DFT results

r2SCAN meta-GGA gives orthorhombic Ga5Rh6 [Immm] a volume of 14.1 Å³ per atom.

r²SCAN+rVV10 predicts that La4CN [P2/m] has a spontaneous magnetization of 0.032 T and a spin polarization at the Fermi level of -15 %.

r2SCAN meta-GGA predicts that Na2LaHgF8 [P-1] has a spontaneous magnetization of 0.068 T.

r2SCAN meta-GGA gives monoclinic BPt8Si2 [C2/m] an imaginary part of the interband dielectric function at 3 eV of 12 and an imaginary part of the interband dielectric function at 5 eV of 7.0.

r²SCAN+rVV10 shifted to the HSE06 gap predicts that orthorhombic Pb2S3Sn [Imm2] has an index of refraction for a-polarized light (589 nm) of 4.40, a n (E ∥ b, λ = 589 nm) of 4.65 and a RI at 589 nm (along c) of 4.64.

r²SCAN+rVV10 predicts that orthorhombic AsMgPSn [I212121] has an average electron effective mass of 0.14 m0.

HSE06 hybrid DFT predicts that La2Hf2O5Te2 [I4/mmm] has a calculated E_gap of 2.04 eV.

r2SCAN meta-GGA gives tetragonal CuEuLaO4 [I4mm] a ΔE_hull of 5 meV per atom, a cohesive energy of 5.72 eV per atom and a mass per unit volume of 7.29 g/cm^3.

r²SCAN+rVV10 shifted to the HSE06 gap gives rhombohedral Ca4MgTe5 [R-3m] a long-wavelength refractive index of 2.48, an optical dielectric constant of 6.15, a real part of the complex refractive index at 589 nm of 2.66, a long-wavelength birefringence of 0.004, a birefringence at 589 nm of 0.006 and a photon energy hν at the 1 per micron onset of direct absorption of 3.44 eV.

r2SCAN meta-GGA predicts that cubic Ba2InO6Sc [Fm-3m] has a calculated energy gap for the semiconducting spin direction of 5.80 eV.

HSE06 hybrid DFT predicts that orthorhombic Cl5La3O4Ti [Pnma] has a calculated E_gap of 5.13 eV.

r2SCAN meta-GGA predicts that orthorhombic CoIr3 [Imm2] has a DOS at the Fermi level of 0.71 per eV per atom.